| Compound | Space group | System | Functional | Remark | Result |
|---|---|---|---|---|---|
| trigonal ordered Si$_{0.5}$Ge$_{0.5}$ | P3m1 | (0001)-plane biaxial strain: -0.8% | Tersoff (force field) | - | strain-induced change in total energy 1.727 meV atom⁻¹; average of the two in-plane principal stresses (tension taken as positive) -1.643 GPa |
| RuNiSi2 | P21 | +2% uniaxial strain along [010], other dimensions held | PBEsol | - | strain-induced change in total energy 4.674 meV atom⁻¹; tension-positive uniaxial stress 6.296 GPa |
| delta-molybdenum mononitride | P6$_{3}$mc | (0001)-plane biaxial strain: -1.2% | SevenNet-l3i5 (machine-learned potential) | - | strain-induced change in total energy 4.090 meV atom⁻¹; average of the two in-plane principal stresses (tension taken as positive) -5.548 GPa |
| orthorhombic tridymite (silicon dioxide) | C222$_{1}$ | (001)-plane biaxial strain: +0.75% | non-SCC DFTB (tight binding) | - | strain-induced change in total energy 0.362 meV atom⁻¹; average of the two in-plane principal stresses (tension taken as positive) 0.558 GPa |
| rhombohedral AuSbTe$_{2}$ | R3m | (11$\bar{2}$0)-plane biaxial strain: -1.5% | PET-OMAD-S (machine-learned potential) | - | strain-induced change in total energy 3.268 meV atom⁻¹; average of the two in-plane principal stresses (tension taken as positive) -1.343 GPa |
| orthorhombic ordered PtGe$_{0.25}$Si$_{0.75}$ | Cmc2$_{1}$ | (001)-plane biaxial strain: +0.5% | PET-OMAD-S (machine-learned potential) | - | strain-induced change in total energy 0.525 meV atom⁻¹; average of the two in-plane principal stresses (tension taken as positive) 1.043 GPa |
| rock-salt lanthanum monosulfide | - | +2% (001) biaxial strain, out-of-plane dimension fixed | PET-OMat-S (machine-learned potential) | - | strain-induced change in total energy 12.50 meV atom⁻¹; average of the two in-plane principal stresses (tension taken as positive) 3.735 GPa |
| triclinic lithium copper tungsten oxide Li$_{2}$CuW$_{2}$O$_{8}$ | P$\bar{1}$ | +3% uniaxial deformation along [100], cell otherwise fixed | PET-OMat-S (machine-learned potential) | - | strain-induced change in total energy 5.697 meV atom⁻¹; tension-positive uniaxial stress 5.199 GPa |
| orthorhombic CuInSSe | I2$_{1}$2$_{1}$2$_{1}$ | (001)-plane biaxial strain: -3% | MACE-MPA-0 (machine-learned potential) | - | strain-induced change in total energy 7.792 meV atom⁻¹; average of the two in-plane principal stresses (tension taken as positive) -1.791 GPa |
| cubic BTO | - | uniaxially strained by -3% along [111] | PET-OMAD-S (machine-learned potential) | - | strain-induced change in total energy 11.02 meV atom⁻¹; tension-positive uniaxial stress -9.466 GPa |
| tetragonal yttrium oxychloride | - | (110)-plane biaxial strain: +4.5% | PBE | - | strain-induced change in total energy 24.01 meV atom⁻¹; average of the two in-plane principal stresses (tension taken as positive) 4.503 GPa |
| CoPt2NiSi4 | Pm | -2% uniaxial strain along [001] | MACE-MPA-0 (machine-learned potential) | - | strain-induced change in total energy 2.582 meV atom⁻¹; tension-positive uniaxial stress -3.023 GPa |
| monoclinic ordered Zr$_{0.5}$Ti$_{0.5}$O$_{2}$ | Cm | uniaxially strained by +0.8% along [010] | LDA | - | strain-induced change in total energy 0.502 meV atom⁻¹; tension-positive uniaxial stress 1.506 GPa |
| natroxalate (NaCO2) | - | -0.5% axial strain in the [010] direction | PET-OMAD-S (machine-learned potential) | - | strain-induced change in total energy 0.078 meV atom⁻¹; tension-positive uniaxial stress -0.417 GPa |
| bismuth telluride iodide | - | isolated sheet, biaxial in-plane strain ε = +2% | MACE-MPA-0 (machine-learned potential) | - | strain-induced change in total energy 4.257 meV atom⁻¹; average in-plane stress (tensile positive) 0.577 N/m |
| ordered W$_{0.5}$Mo$_{0.5}$Se$_{2}$ | - | isolated sheet, +1.2% in-plane uniaxial strain perpendicular to the shortest lattice vector | GFN1-xTB (tight binding) | - | strain-induced change in total energy 1.256 meV atom⁻¹; uniaxial membrane stress (negative in compression) 1.029 N/m |
| orthorhombic Ag-Cu-Au-Sn compound AgCuAu$_{2}$Sn$_{2}$ | Cmcm | (001)-plane biaxial strain: +2.4% | PBEsol | doubtful | strain-induced change in total energy 10.60 meV atom⁻¹ |
| LaYPt4Ga4 | P4mm | +2% biaxial strain in the (001) plane | PBE | doubtful: it includes the strain energy of another functional's geometry | strain-induced change in total energy -2.353 meV atom⁻¹ |
| orthorhombic ordered W$_{0.25}$Mo$_{0.75}$S$_{1.5}$Se$_{0.5}$ | Pmm2 | +2.4% shear, axes [100] and [001] | r²SCAN+D3(BJ) | - | strain-induced change in total energy 2.823 meV atom⁻¹; shear stress 2.036 GPa |
| hexagonal scandium iron antimonide Sc$_{6}$FeSb$_{2}$ | P$\bar{6}$2m | (0001)-plane biaxial strain: -1% | PET-OMAD-S (machine-learned potential) | - | strain-induced change in total energy 1.643 meV atom⁻¹; average of the two in-plane principal stresses (tension taken as positive) -1.255 GPa |
| rhombohedral Ni-Fe compound NiFe | R$\bar{3}$m | +1.5% (0001) biaxial strain, out-of-plane dimension fixed | EAM (force field) | - | strain-induced change in total energy 6.499 meV atom⁻¹; average of the two in-plane principal stresses (tension taken as positive) 6.080 GPa |
| alpha-stannous oxide | P4/nmm | (001)-plane biaxial strain: -2.4% | PBE+D3(BJ) | doubtful | strain-induced change in total energy 11.64 meV atom⁻¹ |
| orthorhombic ordered In$_{0.625}$Sc$_{0.375}$N | Cmm2 | (010)-plane biaxial strain: -1.5% | PBEsol | - | strain-induced change in total energy 4.949 meV atom⁻¹; average of the two in-plane principal stresses (tension taken as positive) -3.367 GPa |
| W4S7Se | P3m1 | +2.4% biaxial strain in the (0001) plane | PET-OMat-S+D3(BJ) (machine-learned potential) | - | strain-induced change in total energy 16.56 meV atom⁻¹; average of the two in-plane principal stresses (tension taken as positive) 6.000 GPa |